According to r2SCAN+rVV10, a free-standing (100) film of 6 cation layers cut from antipolar orthorhombic (Pbca) ZrO2 (indexed on a 10.1 × 5.3 × 5.1 Å cell, with 2 H2O taken up on each face per 27 Å² cell) (remark: not checked against measurements) has an interlayer relaxation between cation layers 1 and 2 relative to the bulk (numbered from the surface, averaged over both faces) of -0.1 %, an interlayer relaxation between cation layers 2 and 3 relative to the bulk (numbered from the surface, averaged over both faces) of -0.1 % and an interlayer relaxation between cation layers 3 and 4 relative to the bulk (numbered from the surface, averaged over both faces) of 0.1 %.
According to r2SCAN+rVV10, a freestanding (111)-oriented nonpolar Pbcn HfO2 thin film with a thickness of 4 cation layers (indexed on a 4.9 × 5.7 × 5.2 Å cell, bare) (remark: this method missed its lab check; it may have no barrier to the lower form; only metastable) has an interlayer relaxation between cation layers 1 and 2 relative to the bulk (numbered from the surface, averaged over both faces) of -0.3 % and an interlayer relaxation between cation layers 2 and 3 relative to the bulk (numbered from the surface, averaged over both faces) of 0.3 %.
According to r2SCAN+rVV10, an isolated GaN(110) slab of 5 cation planes built from the B1 (Fm-3m) phase (bare) (remark: this method missed its lab check; it may have no barrier to the lower form; only metastable) has an interlayer relaxation between cation layers 1 and 2 relative to the bulk (numbered from the surface, averaged over both faces) of -10.4 % and an interlayer relaxation between cation layers 2 and 3 relative to the bulk (numbered from the surface, averaged over both faces) of 5.2 %.
According to r2SCAN+rVV10, an isolated slab with 4 metal-atom layers built from bulk ferroelectric Pca21 Hf0.5Zr0.5O2 in the (101) orientation (polar axis c, Hf and Zr in alternate planes, with 1 × (F⁻ added on the positive face and O replaced by F on the negative face) per 37 Å² cell) (remark: not checked against measurements) has an interlayer relaxation between cation layers 1 and 2 relative to the bulk (numbered from the positive polar surface) of -11.5 %, an interlayer relaxation between cation layers 2 and 3 relative to the bulk (numbered from the positive polar surface) of 8.4 % and an interlayer relaxation between cation layers 3 and 4 relative to the bulk (numbered from the positive polar surface) of -13.5 %.
According to r2SCAN+rVV10, an isolated MgO(100) slab of 8 cation planes built from the B1 (Fm-3m) phase (2×2 cell, with 1 × (3 O replaced by 2 N) on each face per 35 Å² cell) (remark: not checked against measurements) has an interlayer relaxation between cation layers 1 and 2 relative to the bulk (numbered from the surface, averaged over both faces) of 3.9 %, an interlayer relaxation between cation layers 2 and 3 relative to the bulk (numbered from the surface, averaged over both faces) of 0.5 %, an interlayer relaxation between cation layers 3 and 4 relative to the bulk (numbered from the surface, averaged over both faces) of 0.2 % and an interlayer relaxation between cation layers 4 and 5 relative to the bulk (numbered from the surface, averaged over both faces) of 0.0 %.
At the r2SCAN+rVV10 level, a freestanding (100)-oriented brookite (Pbca) TiO2 film 6 cation layers thick (indexed on a 9.2 × 5.4 × 5.1 Å cell, with 3 HF taken up on each face per 28 Å² cell) (remark: not checked against measurements) shows an interlayer relaxation between cation layers 1 and 2 relative to the bulk (numbered from the surface, averaged over both faces) of 0.6 %, an interlayer relaxation between cation layers 2 and 3 relative to the bulk (numbered from the surface, averaged over both faces) of 0.1 % and an interlayer relaxation between cation layers 3 and 4 relative to the bulk (numbered from the surface, averaged over both faces) of 0.1 %.